Computed values

With optB88-vdW, we obtain for AgCN (P6mm) (remark: doubtful: it relaxed to a cell whose proportions differ from the given one's by over 8%) a hole mass (harmonic mean over directions) of 1.388 m_e, an elastic constant C11 of 22.00 GPa, an elastic constant C12 of 7.25 GPa, an elastic constant C13 of 3.95 GPa and an elastic constant C33 of 458.8 GPa.
With SevenNet-l3i5 (machine-learned potential), we obtain for Ba3 Hf2 O9 Pb1 (P-3m1, trigonal) a volume of 15.3 Å³/atom.